## CaSc2FeO6 (R-3, No. 148)
MVS results
density of states within about 0.2 eV of the Fermi energy: 0.463 states/eV per atom
near-EF spin polarization: 100 %
maximum spin magnetic moment on a single atom: 3.475 μB

## CO2 (carbon dioxide) (P4_2/mnm, No. 136)
HSE06+D3 results
remark: doubtful: two programs disagree under rVV10
unit-cell edge length a: 4.346 Å

## Ti3Te4 (R-3m, No. 166)
r²SCAN+rVV10 results
density of states within about 0.2 eV of the Fermi energy: 0.807 states/eV per atom

## MgCd3SeTe3 (Amm2, No. 38)
DFT-PBEsol results
formation energy per atom: -0.52 eV atom⁻¹

## Mg4CdZnS6 (P2/m), at 8 GPa
DFT-HSE06 results
volume: 16.4 Å³ per atom

## Co2CuAl (P4/mmm, No. 123)
r²SCAN+SOC results
net magnetic moment μ: 0.53 μ_B/atom

## MgSn2ZnTe4 (Pmm2, No. 25)
AM05 results
volume: 35.2 Å³ per atom

## UZnGa (P6_3/mmc, No. 194)
PBEsol+SOC results
density of states within about 0.2 eV of the Fermi energy: 1.571 states/eV per atom
maximum spin magnetic moment on a single atom: 1.825 μB
max. abs. orbital moment on a single atom: 0.937 μB